Simulation summary

## AlTaO4 (aluminum tantalate) in C2/m, (110)-oriented surface, 7.2 Å thick
DFT (PBE) results
electron affinity χ: 3.21 eV

## Sn2GeSi in R3m, (11-20) surface, 6.4 Å film, hydrogen-capped
PW91 results
electron affinity χ: 3.70 eV

## rock-salt MgS in Fm-3m, (001) surface, 15.5 Å film
DFT (r2SCAN) results
electron affinity χ: 2.25 eV

## Sb4SSe2Te3, 2D sheet
hybrid DFT (HSE06) results
remark: doubtful
electron affinity χ: 4.53 eV

## cotunnite (lead(II) chloride) in Pnma, (010)-oriented surface, 9.0 Å thick
DFT (r2SCAN) results
electron affinity χ: 3.37 eV

## SnGeSi4 (11-20) in P3m1, H-terminated 4.0 Å slab
DFT-LDA results
electron affinity χ: 3.24 eV

## orthorhombic magnesium silicon nitride (010), 9.7 Å thick
DFT (PBE) results
electron affinity χ: 2.59 eV

## GeBiScTe4, neutral vacancy on the tellurium sublattice (next to 3 Ge and 3 Sc) in a sheet, 28-atom simulation cell
DFT (PBEsol) results
remark: doubtful
electron affinity χ: 4.63 eV

## CdMnBr3Cl, 2D sheet
DFT (PBE) results
electron affinity χ: 4.24 eV

## rutile GeO2 in P42/mnm, (001) surface, 7.2 Å film
HSE06@PBE results
electron affinity χ: 6.19 eV

## InAlPSb (11-20) in R3m, 4.3 Å thick
DFT (PBE) results
electron affinity χ: 3.63 eV

## 3C-silicon carbide (110), H-terminated 4.6 Å slab
HSE06@PBE results
electron affinity χ: 2.14 eV

## HfNI in R-3m, sheet, 2 layers
DFT-LDA results
electron affinity χ: 4.33 eV

## HgZnSSe (11-20) in P3m1, 6.1 Å thick
DFT (PBEsol) results
electron affinity χ: 4.20 eV

## HfZrO4 (HZO) in P21, (001)-oriented surface, 10.5 Å thick
DFT (PBE) results
electron affinity χ: 1.43 eV

## GeSiO4 (001) in P21/c, 7.0 Å thick
DFT (PBEsol) results
electron affinity χ: 4.26 eV